formula & space group & theory & mean atomic volume [Å³ per atom] \\
\hline
rhombohedral InLa2O6Sc & R3 & GGA-PBEsol & 14 \\